When the reaction CH3CCH* → CH2CCH* + H* on Al-terminated Ni2Al3(10-11) is calculated with rev-vdW-DF2 (remark: this method missed its lab check), the intrinsic activation energy of the surface step, from the adsorbed reactant is 1.13 eV and the transition-state energy relative to the gas-phase reactant is -1.54 eV. We ran PBE0-D3(BJ)/SMD//B3LYP-D4 on the aqueous cleavage of the Ge-Ge bond of GeH₂(OH)-GeH₃ (a cluster model of germanium) by F⁻ with NH₄⁺ (extra explicit H2O: 3, etchant: 1 M and preassociated, path: direct, adduct-free, not the lowest found) (remark: this method missed its lab check; ωB97M-V's barriers for Ge and SiGe are far above those from measured etch rates) and found that its largest free energy barrier at 25 °C measured from the reactants or any preceding minimum is 123.2 kJ mol⁻¹. We ran PBEsol on HSE06 geometries on a regular C-C bond with added 2 H (charge 0; 0.6 Å into the 4H-SiC from the interface at the Si face (0001) of 4H-SiC; nearest its centre are C at 0.4 Å, H at 1.1 Å and C at 1.3 Å) in a stack of polar-face SiO₂/4H-SiC interface model 4 (remark: atoms' shifts narrowly missed their lab check; one small model of the interface; the named bond stays whole, and another breaks) and found that its change in initial-state Si 2p binding energy caused by the defect at one atom 2.8 Å from its centre is 0.11 eV, its change in initial-state Si 2p binding energy caused by the defect at one atom 2.9 Å from its centre is -0.16 eV, its change in initial-state O 1s binding energy caused by the defect at one atom 3.1 Å from its centre is 0.02 eV, its change in initial-state C 1s binding energy caused by the defect at one atom 3.2 Å from its centre is -0.02 eV, its change in initial-state O 1s binding energy caused by the defect at one atom 3.2 Å from its centre is 0.01 eV and its change in initial-state C 1s binding energy caused by the defect at one atom 3.3 Å from its centre is 0.17 eV. When Zr-substituted R3m InGaZnO₄ (In-site fraction 4%, dopant density 4.9×10²⁰ cm⁻³) (non-SOC calculation, crystal with distinct Ga and Zn layers, ordered array of charge-neutral dopants, undoped lattice constants from r2SCAN) is calculated with LAK on r2SCAN geometries (remark: the same calculation in HSE06 missed its lab check), the calculated doping-induced band gap change between the host-like band edges is 0.031 eV. We ran RPBE on rescaled r2SCAN geometries on an added oxygen atom in amorphous Ru₅₀Ti₅₀ (in one cell, at the most stable site, with nearby atoms Ti 1.99, Ti 2.04, Ti 2.06, Ti 2.07, Ru 2.15 Å away, without zero-point energy) (remark: not checked against measurements; a learned potential made the glass) and found that its energy change per atom on dissolving from triplet O₂ gas into the most stable site is -3.71 eV. We ran PBEsol ΔSCF on r2SCAN+rVV10 geometries on a C atom (bonded to 3 H and C; one of 2 alike) of intact adsorbed iPrOH on amine-functionalized monoclinic HfO₂(001) bearing 3.8 bridging NH₂ and 3.8 bridging OH groups per square nanometer (adsorbed at an areal density of 0.95/nm²) (remark: not checked against measurements; the surface is metastable, as it has a lower form) and found that its C 1s CLS referenced to C bonded to 3 H and C in the free iPrOH molecule, mean of 2 such atoms is -0.50 eV. When an ordered monolayer of the amine C8H19N (R-NH2 → RNH2*, R = octyl) on bare TiC(100) (5.36 molecules per nm², 1 per cell) is calculated with BEEF-vdW on rev-vdW-DF2 geometries (remark: this kind of calculation missed its lab check; such changes were mostly too negative), the Φ_coated − Φ_uncoated is -2.54 eV. When the gas-phase reaction Cu(C5Me5) → Cu + C5Me5 is calculated with a collision-limit estimate on ωB97M(2)//PBE0-D3(BJ) (remark: not checked against measurements), the upper bound on log10(k∞/s⁻¹) at 200 °C is -6.4, the upper bound on log10(k∞/s⁻¹) at 300 °C is -2.4 and the upper bound on log10(k∞/s⁻¹) at 400 °C is 0.4. When the aqueous-phase attack of the H₂F₃⁻ ion that cleaves the Si–N bond of SiH(OH)₂-NHSiH₃ (a cluster representing silicon nitride) (with 3 extra explicit water molecules and 1 M etchant, via an associative route) is calculated with LC-ωPBE-D3(BJ)/SMD//B3LYP-D4 (remark: this method missed its lab check; in ωB97M-V/SMD it lies below a neighboring minimum, so is no barrier from that side), the relative free energy of TS2 at 25 °C (Si-N cleavage, separated reactants taken as zero) is -3.2 kJ mol⁻¹. When aqueous-phase ClO⁻ oxidation of the Si-H bond, with Si(OSiH₃)(SiH₃)₂-H as a cluster model of the native oxide of silicon (explicit solvation by 3 extra waters, 1 molar etchant, oxidation in more than one elementary step) is calculated with PBE0-D3(BJ)/SMD//B3LYP-D4 (remark: this method missed its lab check), the Gibbs energy change ΔG for forming the prereaction complex from the separated reactants at 25 °C is 30.8 kJ mol⁻¹, the Gibbs free energy change for forming the intermediate adduct from the separated reactants at 25 °C is 26.7 kJ mol⁻¹, the free-energy barrier height of TS2 vs. free reactants (H–O made, Si–H and O–Cl broken), 25 °C is 55.9 kJ mol⁻¹ and the relative free energy of the product complex (PC) at 25 °C, with the sum of the isolated reactants set to zero is -387.9 kJ mol⁻¹. When Rh_Ti in TiSi₂ (Cmcm) (Δμ_i ≤ 0 and vacancy E_f ≥ 0 as the only bounds on the rich limits, no limits from other compounds) is calculated with RPBE on r2SCAN geometries (remark: not checked against measurements), the Rh impurity formation energy in the Ti-rich limit, referenced to bulk Rh is 1.47 eV and the Rh impurity formation energy in the Si-rich limit, referenced to bulk Rh is 0.09 eV. When Hf on W's site in amorphous W64B20N16 (mean over sites) is calculated with PBEsol on r2SCAN geometries (remark: not checked against measurements; a learned potential made the glass; some hops end in hardly any well; only 2 sites gave a value; sites were chosen for an easy hop of the host's atom), the E_m (hop into adjacent W vacancy) is 0.72 eV. We ran HSE06 ΔSCF on r2SCAN geometries on the (N_O–Hf_La) defect complex in A-type La₂O₃ (charge 0, on the O site with 4 La at 2.37 to 2.45 Å, atom: N with 1 Hf at 1.96 Å and 3 La at 2.39 Å, part of the defect) (remark: such values missed their lab check) and found that its ΔE_B(N 1s) relative to N_O (q = -1) is 0.87 eV. We ran PBEsol ΔSCF on r2SCAN+rVV10 geometries on a Hf atom (bonded to 4 Cl, and to 2 O of the surface) of intact adsorbed HfCl4 on a-Ta₂O₅ with OH coverage of 4.7 nm⁻² (adsorbed at an areal density of 0.79/nm²) (remark: its lab check passed, but had no case like this; one small patch, and a learned potential made the glass; the surface is metastable, as it has a lower form; its calibration, in a metal, may not carry over; less sure for a transition metal in a compound) and found that its Hf 4f7/2 BE (vs. E_vac of the adsorbate-free surface, one-point calibration to experiment) is 21.34 eV. We ran r2SCAN+rVV10 on one NH3 molecule in amorphous TiSi2O6 (at one cell's lowest site, centred 2.16 Å from the nearest atom of the undisturbed glass, closest contact N to Ti 2.27 Å, at rest) (remark: a learned potential made the glass; bonds of the glass change) and found that its atoms-in-molecules (AIM) net molecular charge is 0.10 e, its maximum bond length in the molecule is 1.026 Å, its greatest distance moved by any atom of the glass is 0.66 Å and its strain energy of the glass network is 0.63 eV. When CHCCHCH₂CHC/Pt(111) is calculated with rev-vdW-DF2, the shortest C–Pt bond length between adsorbate and surface is 1.96 Å and the longest intra-adsorbate C-C bond length is 1.53 Å. We ran r2SCAN on the recoil ejection of Ga(OH) from the surface of GaAs(110), with one OH on each top Ga and one H on each top As (kick along the outward normal to the group Ga(OH) as a whole, which has 3 Ga-As bonds to the surface and whose Ga lies 1.94 Å below the highest atom, 1.35 nm² cell at 0 K) (remark: not checked against measurements) and found that its rigid separation energy of neutral Ga(OH) from the surface (no atoms relaxed) is 4.28 eV. When the reaction Si-O + HF → Si-F + H-O of one molecule with one Si-O bond in amorphous Y2Si2O7 (at one 1.61 Å bond picked for a low transition state, with the attacked Si bonded to 4 O, and the leaving O to 1 Si and 2 Y at angles of 88° and 141° to the bond) is calculated with r2SCAN+rVV10 (remark: a learned potential made the glass; the molecule splits at another bond first; the attacked bond doesn't fully break), the calculated Γ-point band gap of the product supercell is 4.51 eV. When the ligand transfer F* + AlCl3 → Cl* + AlFCl2, which hands Cl to a top Si atom (originally bonded to 3 N and 1 F) on β-Si3N4(0001) with 6.0 F and 6.0 NH per nm² (1.50 nm² cell) is calculated with RPBE//r2SCAN+rVV10 (remark: r2SCAN+rVV10 missed its lab check on barriers; a higher saddle may lie on the way; the saddle covers only part of the step; the saddle may be that of another motion), the reaction barrier with respect to the adsorbed reactant is 0.82 eV, the apparent activation barrier relative to the separated reactants is 0.75 eV, the E_a,rev (from the adsorbed products) is 0.40 eV and the maximum energy climb along the path through desorption, from any state to a later one is 0.82 eV. We ran r2SCAN on Fe_Ga in CuAu-type In₀.₅Ga₀.₅As (ordered alloy, ground-state structure in each charge state) (remark: not checked against measurements) and found that its V_rel (q = -1, E_F = VBM) is -2.1 Å^3, its relaxation volume ΔV_rel of the -1 charge state, Fermi energy at the conduction band edge is -17.5 Å^3, its change in formation energy per unit tensile biaxial strain in the (001) plane for charge state -1 with the Fermi level at the valence band maximum is 20 meV/% and its uniaxial-stress strain coefficient of the formation energy along [100], indexed in the tetragonal cell, tensile strain positive, q = -1, Fermi energy at the valence-band edge is 10 meV/%. When the gas-phase reaction Nb(N(CH₃)₂)5 + HCOOH → Nb(N(CH₃)₂)4(HCOO) + HN(CH₃)₂ is calculated with ωB97X-D3(BJ), the change in entropy from reactants to products at 298 K and 1 bar is 11.2 J/(mol K) and the zero-point energy correction to the reaction enthalpy is 3.6 kJ mol⁻¹. When an O atom (bonded to 3 In; 3.10 Å from the defect) at an O vacancy holding one H (charge -1; as H on metal; the missing O was bonded to 4 In; nearest metals In at 1.9 Å, In at 1.9 Å, In at 2.2 Å, In at 2.7 Å and In at 3.9 Å) in amorphous In-Ga-Zn-O (In:Ga:Zn = 4:1:1) is calculated with HSE06 on r2SCAN geometries (remark: such values missed their lab check; a learned potential made the glass; it may ionize in a larger cell; metals trap two of the electrons, and in HSE06 such forms are almost never as stable as charge +1), the ¹⁷O C_Q is 5.44 MHz. We ran rev-vdW-DF2 on the activated complex for carbon diffusion into the (110) face of RuAl terminated by aluminum and ruthenium (1.3 carbon atoms nm⁻², on the path linking the energetically preferred surface and subsurface (to 2.15 Å depth) positions) and found that its maximum host-atom displacement is 1.13 Å and its energy cost of distorting the host lattice is 1.62 eV. We ran B2GP-PLYP-D3(BJ)//ωB97X-D3(BJ) on the gas-phase dissociative electron attachment e⁻ + YCp2(SH) → YCp(SH) + Cp⁻ (remark: not checked against measurements) and found that its 0 K thermochemical threshold energy is 2.97 eV.